Computed values

According to r2SCAN+rVV10 with HSE06 band edges, trigonal CaZn2As2 (10-11)/hexagonal SrP (10-10) has a VBM of CaZn2As2 relative to SrP of 0.05 eV and a CBM of CaZn2As2 relative to SrP of 0.13 eV.
At the r²SCAN level, As in place of Si at the interface of CoSi2(111) on Si(111), type A (1.95×10¹⁴ per cm²) (remark: an idealized interface; this method failed its lab check) shows an electron SBH of 0.12 eV and a p-type Schottky barrier height of 0.65 eV.
At the r2SCAN+rVV10 level, cubic Laves phase ZrW2 (110)/cubic TbNiSb (110) shows a shortest interfacial contact distance of 2.28 Å and an interfacial dipole energy of 0.54 eV.
At the r2SCAN with HSE06 band edges level, the vanadium nitride/AlGaSb2 (001) interface (remark: this method failed a lab check: a barrier's change between two contacts on one III–V crystal; this method failed a lab check: a barrier's change between two nitrides or other such compounds on Si or Ge) shows an electron barrier height of 0.56 eV and a hole barrier height of 0.29 eV.
At the r2SCAN+rVV10 level, I-42d CuAlS2(103) on I-42d CuBSe2(103) shows an ideal work of separation of 1.80 J m⁻², a shortest interfacial contact distance of 1.94 Å and a dipole at the interface of 0.52 eV.
According to r²SCAN, the niobium digermanide/aluminum nitride (000-1) interface has an interface energy E_int of 2.56 J m⁻².
According to r2SCAN+rVV10 with HSE06 band edges, hexagonal tungsten disulfide (0001)/trigonal tin disulfide (0001) has a VBM of WS2 relative to SnS2 of 1.82 eV and a CBM of WS2 relative to SnS2 of 1.04 eV.
At the r²SCAN level, the antimony/O-terminated diamond (111) interface shows an interface energy E_int of -2.63 J m⁻².
According to r2SCAN+rVV10 with HSE06 band edges, CuZn (110) on top of paratellurite-structured tellurium dioxide (101) has an electron barrier height of 1.52 eV.
At the r2SCAN+rVV10 level, cubic AuZn (110)/stannite-type silver zinc tin sulfide (103) shows a shortest interfacial contact distance of 2.37 Å and an interfacial dipole energy of -0.13 eV.
According to r2SCAN with HSE06 band edges, the TaCr2/4H-SiC (000-1) interface (remark: this method failed its lab check) has an electron barrier height of 1.56 eV and a hole barrier height of 1.58 eV.
According to r2SCAN with HSE06 band edges, Ti3Au on Si(110) (remark: this method failed its lab check) has an electron barrier height of 0.23 eV and a hole barrier height of 0.89 eV.
According to HSE, Si(111)/ZrSi(001) heterointerface with In atoms occupying Si sites (1.95·10¹⁴ at./cm²) (remark: an idealized interface; the same calculation in r2SCAN failed its lab check) has an electron SBH of 0.68 eV and a p-type Schottky barrier height of 0.47 eV.
According to r²SCAN, the PtSn/zinc oxide (10-10) interface has an interface energy E_int of 1.18 J m⁻².
According to r2SCAN+rVV10 with HSE06 band edges, hexagonal SrPd5 (10-10)/titanium dioxide (101) [P42/mnm] (remark: this method failed a lab check: a barrier's change between two metals on one substrate) has an electron barrier height of 0.46 eV and a hole barrier height of 2.91 eV.
At the r2SCAN+rVV10 level, rhodium (111) on top of silica (101) (α-cristobalite type) shows an interfacial separation of 2.26 Å.